r2SCAN meta-GGA gives YScN2 [R-3m] (at 300 K) a cubic-to-harmonic force ratio in percent at classical thermal displacements of 11, a percentage contribution of four-phonon processes to the scattering of heat-carrying phonons of 6 and a percentage contribution of tunneling to thermal conductivity of 2. r2SCAN+U predicts that Nb2CoBaO8 [P-1] (600 K) has a cubic-to-harmonic force ratio in percent at classical thermal displacements of 21, a percentage contribution of four-phonon processes to the scattering of heat-carrying phonons of 24 and a percentage contribution of tunneling to thermal conductivity of 38. r2SCAN meta-GGA predicts that TiCrPdO6 [P42nm] (300 K) has a cubic-to-harmonic force ratio in percent at classical thermal displacements of 13, a percentage contribution of four-phonon processes to the scattering of heat-carrying phonons of 12 and a percentage contribution of tunneling to thermal conductivity of 14. r2SCAN+rVV10 gives NiK2As2 [Cmcm] (300 K) a cubic-to-harmonic force ratio in percent at classical thermal displacements of 23, a percentage contribution of four-phonon processes to the scattering of heat-carrying phonons of 11 and a percentage contribution of tunneling to thermal conductivity of 12. r2SCAN+rVV10 gives ZrSe2 [R-3m] (600 K) a cubic-to-harmonic force ratio in percent at classical thermal displacements of 26, a percentage contribution of four-phonon processes to the scattering of heat-carrying phonons of 14 and a percentage contribution of tunneling to thermal conductivity of 3. r2SCAN+rVV10 gives PdCs2I2Br4 [I4/mmm] (300 K) a cubic-to-harmonic force ratio in percent at classical thermal displacements of 24, a percentage contribution of four-phonon processes to the scattering of heat-carrying phonons of 20 and a percentage contribution of tunneling to thermal conductivity of 25. r2SCAN meta-GGA gives TiCoBi [F-43m] (at 300 K) a cubic-to-harmonic force ratio in percent at classical thermal displacements of 14, a percentage contribution of four-phonon processes to the scattering of heat-carrying phonons of 12 and a percentage contribution of tunneling to thermal conductivity of 0.00. r2SCAN meta-GGA gives InGaF6 [R-3] (at 600 K) a cubic-to-harmonic force ratio in percent at classical thermal displacements of 26, a percentage contribution of four-phonon processes to the scattering of heat-carrying phonons of 19 and a percentage contribution of tunneling to thermal conductivity of 15.